DD-PBE0 on HSE06 geometries run on m-HfO₂, Sn-Sn pair (Sn_{Hf}–Sn_{Hf}), charge +1, spin 1/2, about C1 symmetry, nucleus: O with 1 Sn at 2.17 Å and 2 Hf at 2.18 to 2.24 Å, with the most spin finished: ¹⁷O Fermi contact term = -44.1 MHz, ¹⁷O anisotropic HFCC A_aniso (A∥ = A_iso + 2A_aniso) = -116 MHz, eQV_zz/h at the ¹⁷O nucleus = -12.6 MHz, net spin within the atom's Voronoi cell = 0.775 electrons